Computed values

Compound & System & Functional & Remark & Adsorption energy (negative if bound) [eV] \\
\hline
AlH₃(N(CH₃)₃) on the I-covered Mo(110) surface (5.3 I nm⁻²) & A = 1.12 nm² & rev-vdW-DF2 & this method missed its lab check on clean surfaces; it may split as it lands & -2.44 \\